Formula & Space group & Case & Theory & Remark & CBM depth below vacuum [eV] \\
\hline
wolframite-type NiWO4 (1 1 0) surface & - & 3.5 Å thick film & r2SCAN meta-GGA & not the ground state; doubtful: this method may have relaxed the cell to another structure than the given one & 5.58 \\
Na2Nb2Se3S (11-20) surface & P3m1 & 5.2 Å thick film & DFT (PBEsol) & - & 4.04 \\